compound, space group, case, method, remark, principal ⁹³Nb hyperfine value (smallest in size) [MHz], principal ⁹³Nb hyperfine value (middle in size) [MHz], principal ⁹³Nb hyperfine value (largest in size) [MHz], core-polarization part of the isotropic ⁹³Nb hyperfine coupling [MHz]
monoclinic ZrO2, P21/c, "Nb on Zr's site next to a vacancy of O, charge -2, spin 1/2, on the O site with 4 Zr at a mean 2.21 Å, about C1 symmetry, nucleus: Nb with 6 O at 2.07 to 2.36 Å, part of the defect and with the most spin", HSE06, "transition-metal guests' couplings missed their lab check; much of the isotropic part may be the PAW potential's error; the PAW potential put a test molecule's isotropic part far off; the orbital term is left out, and may be large", -106, -170, -332, -47.3